Compound, Symmetry, System, Functional, Average nearest-neighbor distance [Å], Separation of the film's two opposite outermost atomic planes [Å], Shortest interatomic distance [Å]
MoSi2-type Au2Al, I4/mmm, "(100) surface, 8.3 Å film", r2SCAN meta-GGA, 2.646, 6.550, 2.623
Co-Ni-Cu-Al compound CoNiCuAl, "F-43m, no. 216", "(110) facet, 6.0 Å thick film", DFT (PBEsol), 2.395, 4.063, 2.361